First-principles data

According to LDA on r2SCAN+rVV10 geometries, a freestanding (101)-oriented HfO$_{2}$ thin film 8 cation layers thick, cut from the ferroelectric orthorhombic Pca2_1 phase (c as the polar axis, uptake of 3 HF per surface in a 36 Å² cell) (remark: not checked against measurements; includes the effect of the field from its faces' net charge; it may have no barrier to the lower form; only metastable) has a slab energy in excess of the bulk crystal and free HF at 0 K, divided by the total area of both surfaces of -0.661 J m⁻², a ΔE vs. bulk m-phase (P21/c) and free HF at 0 K of -139.2 meV per cation and an E$_{ads}$ per HF on the clean slab (negative if exothermic) of -2.171 eV.

At the harmonic transition-state theory on RPBE//rev-vdW-DF2 level, AlI$_{2}$* + NiCl$_{2}$* -> AlClI$_{2}$* + NiCl* on Al/Ni-terminated NiAl (110) (remark: a pose with a barely broken bond is lower; further bonds break past the saddle) shows a log10 of the reverse rate constant in s⁻¹ at 300 °C, per site at unit coverages of 7.7.